DFT results

With r2SCAN ΔSCF on r2SCAN+rVV10 geometries, we obtain for an O atom (in C2H3O2; bonded to C, and to La of the surface; accepting an H bond from O) of the adsorbed product of the step OH* + AcOH → OAc* + H2O on hydroxylated hexagonal La2O3(0001) surface at a coverage of 10.0 OH nm⁻² (θ = 0.83 nm⁻²) (remark: its lab check passed, but had no case like this; one of several forms of this termination; the surface is metastable, as it has a lower form; the substrate's O line converged slowly; the product may have lower forms) an initial-state contribution to the O 1s core-level shift relative to the substrate peak of 2.11 eV. Calculations on an O atom (in C2H6ClO3Si; bonded to 2 O) of the adsorbed product of the step O-SiMe2Cl* + O3 → O-SiMeCl(OOOMe)* (earlier: SiMe2Cl2 binds at O-H and loses Cl as HCl) on (101) surface of α-cristobalite SiO2 with a single-silanol density of 4.9 nm⁻² (θ = 0.61 nm⁻²) with r2SCAN ΔSCF on r2SCAN+rVV10 geometries (remark: not checked against measurements; the product may have lower forms) yield an initial-state part of the O 1s shift (relative to O bonded to 2 O in gaseous O3) of -4.15 eV.